At the DFT-PBEsol level, anatase TiO2 ((101) film at +2% biaxial strain, space group C2/m, the ideal anatase cell's axes, single domain at 0 K and fixed strain) (remark: the same calculation in r2SCAN+rVV10 missed its lab check) shows an out-of-plane dielectric constant between fields of ±1 MV/cm of 49.4, an out-of-plane polarization change ΔP_⊥ under an applied field of 1 MV/cm of 4.28 μC/cm2 and an ESD (1 MV/cm, field normal to film) of 2.13 J/cm³.